titanium vanadium silicide (TiV$_4$Si$_3$) [I4/mcm], +3% (001) biaxial strain by DFT-PBE => a-axis lattice constant 9.826 angstrom, cell length c 4.642 angstrom, volumetric mass density 4.978 g/cm³, nearest-neighbor distance averaged over all atoms 2.494 angstrom, minimum distance from Ti to its nearest neighbors 2.321 angstrom, distance from Ti to its farthest first-shell neighbor 2.644 angstrom
SnO, sheet, -0.5% uniaxial strain along a shortest lattice vector by DFT (r2SCAN) => EA 2.36 eV
MgMnO3 [I4/mcm] by DFT-PBEsol => volumetric mass density 4.511 g/cm³, nearest-neighbor distance averaged over all atoms 1.913 angstrom, a-axis lattice constant 5.100 angstrom, cell length c 7.203 angstrom, average of the 12 shortest interatomic distances from the Mg site 2.572 angstrom
Nb$_3$AsP$_2$ [Cm], ordered, space group Cm, 50% unlike pairs by DFT-PBEsol => volumetric mass density 7.161 g/cm³, nearest-neighbor distance averaged over all atoms 2.532 angstrom, a-axis lattice constant 11.88 angstrom, cell parameter along the b axis 3.356 angstrom, cell length c 10.08 angstrom, conventional unit-cell parameter β 106.4 degrees
KTaF6 [P42/mcm] by DFT-PBE => atomic volume 17.8 Å³/atom
CsLuF4 [R-3m], on the lattice of RbLuF4 by DFT-PBEsol (remark: without LO-TO splitting) => top zone-centre optical mode 535 cm-1
Zn$_2$Cd$_4$SeTe$_5$ [Pmm2] by DFT (r2SCAN) => theoretical electronic band gap 1.14 eV
magnesium iron selenide (MgFe$_3$Se$_4$) [P-4m2], AFM stacking of FM (110) layers by rev-vdW-DF2 => net magnetization 0.00 Bohr magnetons per atom
lithium niobium gold oxide (Li$_4$NbAu$_3$O$_8$) [C2/m] by DFT-PBEsol => atomic volume 11.5 Å³/atom
CuAu-type PtNi, at a pressure of 16 GPa by WC => atomic volume 12.2 Å³/atom
CdI2 [P42/nmc], on the lattice of HgI2 by r²SCAN+D3(BJ) => bulk modulus K 14 GPa; vs experiment: unstrained CdI2 (CdI2 type, P-3m1): bulk modulus = 18.04 GPa (298 K, isothermal, Hill average from single-crystal constants, Brillouin scattering)
yttrium aluminum nitride (YAlN$_2$) [P4/mmm] by DFT-PBEsol => atomic volume 11.9 Å³/atom
ordered Si$_{0.5}$Ge$_{0.5}$ [I-4m2] by PBE0 => theoretical direct band gap 1.828 eV
Re$_2$S$_3$Te [P3m1] by PBE+D3(BJ) => volumetric mass density 8.914 g/cm³, nearest-neighbor distance averaged over all atoms 2.443 angstrom, a-axis lattice constant 3.219 angstrom, cell length c 12.38 angstrom, average of the 6 shortest interatomic distances from the Re site 2.480 angstrom
ZnGeN$_2$ [P2$_1$/c] by revPBE (remark: doubtful: it includes the strain energy of another functional's geometry) => formation enthalpy 0.04 eV/atom
Ni by revTPSS => DOS near E$_F$ (about ±0.2 eV) 1.451 states/eV per atom, ⟨v$_F$⟩ 3.129 10⁵ m/s, spin polarization around the Fermi energy -77.15 %, Voigt–Reuss–Hill shear modulus 114.6 GPa, Hill Young's modulus E$_H$ 297.0 GPa, elastic modulus C$_{11}$ 335.1 GPa; vs experiment: shear modulus = 80 GPa, Young's modulus = 210 GPa (approximate), C11 = 250.8 GPa (fcc, single crystal, 300 K)